TaNbCo$_{2}$SiGe (space group #82) by WC (remark: doubtful: it includes the strain energy of another functional's geometry) -> energy relative to the composition-weighted average of TaNbCo$_{2}$Si$_{2}$ and TaNbCo$_{2}$Ge$_{2}$ in their P$\bar{4}$m2 forms -0.975 meV/atom